{"formula": "RhAl", "sg": "Pm-3m", "case": "Nb migration by the vacancy mechanism, on Rh's site, paired with a vacancy of Rh", "xc": "RPBE on r²SCAN geometries", "magnetic moment of Nb (in the lowest state) [μB]": 0}